First-principles data

r²SCAN-D4//ωB97X-D3(BJ) run on the reactant complex of the gas-phase reaction Al(CH3CH(CH3)O)(CH3)2 + Si(O)(OSiH3)3 → Al(CH3CH(CH3)O)(CH2)(CH3) + Si(OH)(OSiH3)3, doublet; second reactant: a molecular model of a non-bridging oxygen, which is an Si-O radical; surface modeled: silica (remark: not checked against measurements) finished: H − H(separated reactants) at 298 K = -288.8 kJ mol⁻¹
PBE0-D3(BJ)//ωB97X-D3(BJ) run on reaction intermediate of Nb(CH3O)5 + BH3 → NbH(CH3O)4 + BH2OCH3 (ligand exchange, gas phase), in the singlet state, with the new bonds and those yet to be cleaved (remark: not checked against measurements) finished: H − H(separated reactants) at 298 K = -147.0 kJ mol⁻¹
r²SCAN-D4//ωB97X-D3(BJ) run on reactant complex of the gas-phase ligand exchange Ru(C2H5)Cp(CO)2 + AlCl3 → RuCpCl(CO)2 + Al(C2H5)Cl2, singlet spin state (remark: not checked against measurements) finished: H − H(separated reactants) at 298 K = -68.9 kJ mol⁻¹
ωB97M-V//ωB97X-D3(BJ) run on an intermediate of the gas-phase oxidative addition RhCl(CO) + SiH4 → RhH(SiH3)Cl(CO), triplet, with both the old and the new bonds, off the path (remark: not checked against measurements) finished: H − H(separated reactants) at 298 K = -48.7 kJ mol⁻¹